Calculated properties

r2SCAN+rVV10 run on lone Au atom adsorbed on W(110) with both in-plane lattice constants expanded by 3% finished: distance to the nearest W atom (at the easiest hop's saddle) = 2.62 Å, height above the clean surface's outermost atom (at the easiest hop's saddle) = 2.16 Å, Bader charge (at the easiest hop's saddle) = -0.54 e, magnitude of its Hirshfeld spin moment (at the easiest hop's saddle) = 0.00 μB
rev-vdW-DF2 run on Ta(CH₃)₃Cl₂* dissociation into Ta(CH₃)₃Cl* and Cl* on Si-terminated TaSi₂(101̄2) with 13.8 preadsorbed H atoms per nm², supercell area of 1.53 nm² (remark: this method missed its lab check on clean surfaces' barriers; the surface itself rearranges; it binds differently on the clean surface) finished: energy of the transition state less that on the clean surface, both relative to the gas = 1.41 eV
transition-state theory on r2SCAN+rVV10 run on clean Si(111)-2×2 with adatoms, reaction SiCl4(g) → SiCl3* + Cl* (dissociative adsorption; SiCl3 goes to the Si rest atom and Cl to the Si adatom) at an adatom and the nearest rest atom (bare Si and bare Si), cell area 1.54 nm² (remark: this method missed its lab check on barriers; the saddle may be that of another motion) finished: log10 of the rate of crossing the barrier in s⁻¹ (from the gas at 1 Torr, per free site, 400 °C) = 1.8, log10 of the rate of crossing the barrier in s⁻¹ (from the gas at 1 Torr, per free site, 600 °C) = 1.8, log10 of the rate of crossing the barrier in s⁻¹ (from the gas at 1 Torr, per free site, 800 °C) = 1.8, log10 of the rate of crossing the barrier in s⁻¹ (from the gas at 1 Torr, per free site, 1000 °C) = 1.8, log10 of the rate constant of crossing the barrier in s⁻¹ (from the adsorbed state, 400 °C) = 9.1, log10 of the rate constant of crossing the barrier in s⁻¹ (from the adsorbed state, 600 °C) = 9.7
r2SCAN+rVV10 run on α-cristobalite SiO2(101) with 4.9 single silanols per nm², reaction O-GeI3* + H → O-GeI2* + HI (ligand's removal by a hydrogen atom; following O-H* + GeI4 → O-GeI3* + HI; the grafted Ge is bonded to one O of the surface), 1.63 nm² cell finished: zero-point correction to the reaction energy (from the separated reactants to the separated products) = 0.11 eV